Simulation summary

Formula & Space group & Case & Method & Remark & Result \\
\hline
CrZrWN$_{3}$ & P3m1, #156 & - & TM & - & density of states within about 0.2 eV of the Fermi level 0.470 states/eV per atom \\
BaLu$_{2}$Ag$_{3}$ & P4/mmm, #123 & - & vdW-DF2 & - & density of states within about 0.2 eV of the Fermi level 0.718 states/eV per atom \\
Ba$_{3}$Mg$_{2}$Zn & P4/mmm, #123 & - & DFT (LDA) & - & density of states within about 0.2 eV of the Fermi level 0.862 states/eV per atom \\
HfZrIn & P4/nmm, #129 & - & DFT-HSE06 & - & density of states within about 0.2 eV of the Fermi level 0.661 states/eV per atom \\
Nb5Mo3 & P4/mmm & -1% biaxial strain in the (100) plane & DFT-r2SCAN & - & density of states within about 0.2 eV of the Fermi level 0.744 states/eV per atom; energy relative to the unstrained cell 4.477 meV/atom; mean in-plane stress, positive in tension -4.268 GPa \\
RhPt$_{2}$Pd & P4/mmm, #123 & - & r2SCAN-L & - & density of states within about 0.2 eV of the Fermi level 2.053 states/eV per atom; mean Fermi velocity 2.611 10⁵ m/s \\
Sc$_{2}$TiGa & P4/mmm, #123 & - & r2SCAN+SOC & - & density of states within about 0.2 eV of the Fermi level 0.922 states/eV per atom; mean Fermi velocity 3.093 10⁵ m/s \\
TaW2Mo & Pm & - & HSE12s & - & density of states within about 0.2 eV of the Fermi level 0.311 states/eV per atom; mean Fermi velocity 7.727 10⁵ m/s \\
MnCo$_{5}$Ni$_{2}$ & I4/mmm, #139 & at the lattice parameters of MnCo$_{5}$Pt$_{2}$ & PBEsol+SOC & - & density of states within about 0.2 eV of the Fermi level 1.187 states/eV per atom; largest spin moment on one atom 3.232 μB; largest orbital moment on one atom, in size 0.100 μB \\
CdZn$_{4}$Al$_{2}$ & C2/m, #12 & - & DFT-PBEsol & doubtful & density of states within about 0.2 eV of the Fermi level 0.330 states/eV per atom \\
Sb4GaPAs4 & R3m & - & BEEF-vdW & doubtful: it relaxed to a cell whose proportions differ from the given one's by over 8% & density of states within about 0.2 eV of the Fermi level 0.142 states/eV per atom \\
LaCuAl2Ga & I4mm & +1.5% biaxial strain in the (001) plane & DFT-r2SCAN & - & density of states within about 0.2 eV of the Fermi level 0.283 states/eV per atom; energy relative to the unstrained cell 3.431 meV/atom; mean in-plane stress, positive in tension 1.934 GPa \\
Zr$_{2}$CdN & Cmcm, #63 & - & optB88-vdW & - & density of states within about 0.2 eV of the Fermi level 0.565 states/eV per atom \\
MgLaAgAu & R3m & - & WC & - & density of states within about 0.2 eV of the Fermi level 0.674 states/eV per atom; mean Fermi velocity 5.123 10⁵ m/s \\
MgSc$_{2}$N & P6$_{3}$/mmc, #194 & - & DFT-PBEsol & - & density of states within about 0.2 eV of the Fermi level 0.970 states/eV per atom; elastic constant C11 166.9 GPa; elastic constant C12 64.55 GPa; elastic constant C13 25.07 GPa; elastic constant C33 150.7 GPa; elastic constant C44 -2.76 GPa \\
AuIn2 & R-3m & - & DFT-HSE06 & - & density of states within about 0.2 eV of the Fermi level 0.353 states/eV per atom; mean Fermi velocity 13.12 10⁵ m/s \\
BaP$_{2}$ & I4$_{1}$/amd, #141 & - & DFT-PBEsol & doubtful & density of states within about 0.2 eV of the Fermi level 0.323 states/eV per atom \\
RbMoTeO$_{6}$ & P312, #149 & -1% [0001] uniaxial strain & DFT-HSE06 & - & density of states within about 0.2 eV of the Fermi level 0.167 states/eV per atom \\
BaCaIr$_{2}$Ge$_{6}$ & Amm2, #38 & at a pressure of 9 GPa & DFT-r2SCAN & - & density of states within about 0.2 eV of the Fermi level 0.337 states/eV per atom \\
MgPbSi2Sb4 & I-4 & on the lattice of MgCdSi2Sb4 & DFT-PBEsol & - & density of states within about 0.2 eV of the Fermi level 0.435 states/eV per atom \\
YCuZn$_{4}$ & R3m, #160 & - & DFT-r2SCAN & - & density of states within about 0.2 eV of the Fermi level 0.464 states/eV per atom \\
AgSbSn & Amm2 & - & DFT-r2SCAN & - & density of states within about 0.2 eV of the Fermi level 0.369 states/eV per atom; mean Fermi velocity 10.04 10⁵ m/s; Drude plasma energy (mean over directions) 7.231 eV; resistivity times mean free path, ρλ (mean over directions) 11.71 10⁻¹⁶ Ω m² \\
HgMnSe2 & R3m & - & DFT-PBEsol & not the ground state & density of states within about 0.2 eV of the Fermi level 0.076 states/eV per atom; spin polarisation near the Fermi level 14.86 %; largest spin moment on one atom 4.364 μB \\
LaRu$_{2}$GeP & I4mm, #107 & at the lattice parameters of SrRu$_{2}$GeP & DFT-HSE06 & - & density of states within about 0.2 eV of the Fermi level 0.350 states/eV per atom \\
MoV$_{2}$C$_{2}$ & R-3m, #166 & at the lattice parameters of TiV$_{2}$C$_{2}$ & TPSS & - & density of states within about 0.2 eV of the Fermi level 0.743 states/eV per atom \\
NiSi$_{2}$ (nickel disilicide) & I4/mcm, #140 & - & MS1 & - & density of states within about 0.2 eV of the Fermi level 0.275 states/eV per atom \\
1T-tantalum diselenide & P-3m1, #164 & - & DFT (LDA) & - & density of states within about 0.2 eV of the Fermi level 0.469 states/eV per atom; mean Fermi velocity 5.954 10⁵ m/s \\
Ti$_{2}$Cr$_{2}$C$_{3}$ & C2/m, #12 & - & HISS & - & density of states within about 0.2 eV of the Fermi level 0.410 states/eV per atom \\
La$_{3}$Ag & P4/mmm, #123 & at the lattice parameters of La$_{3}$Cu & DFT-PBEsol & - & density of states within about 0.2 eV of the Fermi level 1.120 states/eV per atom; mean Fermi velocity 3.596 10⁵ m/s; Drude plasma energy (mean over directions) 4.978 eV; Drude plasma energy (in the basal plane) 5.217 eV; Drude plasma energy (along c) 4.461 eV; resistivity times mean free path, ρλ (mean over directions) 9.808 10⁻¹⁶ Ω m² \\
Zr2VCN & C2 & - & HSE12s & - & density of states within about 0.2 eV of the Fermi level 0.276 states/eV per atom \\
ScTe (scandium monotelluride) & P6$_{3}$/mmc, #194 & (0001) in-plane biaxial strain of +1.6% & TM & - & density of states within about 0.2 eV of the Fermi level 0.573 states/eV per atom; energy relative to the unstrained cell 3.122 meV/atom; mean in-plane stress, positive in tension 1.270 GPa \\
VWS4 & #38 & - & DFT (LDA) & - & density of states within about 0.2 eV of the Fermi level 0.528 states/eV per atom; largest spin moment on one atom 0.000 μB \\